Calculated properties

α-quartz SiO2(0001) surface with 9.7 geminal OH groups per nm², etch step (*O)2SiF2 + HF(g) + MeOH(g) → (*O)SiF3 + *OH + CH3OH(g) (HF breaking the Si-O back bond, with MeOH as the proton's relay), A_cell = 1.44 nm²
functional: HSE06-D3(BJ)//r²SCAN+rVV10 with a CCSD(T) cluster correction
remark: not checked against measurements; a better way to the gas may need less
desorption energy of the gas-phase product: 0.45 eV